crystal	case	method	remark	site-projected s spin magnetisation (PAW sphere) [electrons]	on-site p spin magnetisation within the PAW radius [electrons]
InGaZnO4 (amorphous, low density, 5.24 g/cm³)	O atom (neighbours Zn at 1.92 Å (which has 4 O), Zn at 1.99 Å (4 O), In at 2.03 Å (4 O), Zn at 2.32 Å (4 O); 3.57 Å from the defect) at an O vacancy holding one H (charge 0; as H on metal; the missing O was bonded to 2 In and 2 Zn; nearest metals In at 1.8 Å, In at 2.2 Å, Zn at 2.3 Å, Zn at 2.5 Å and Ga at 4.0 Å)	HSE06 on r2SCAN geometries	a learned potential made the glass; this form is never the stable one in HSE06	0.006	0.049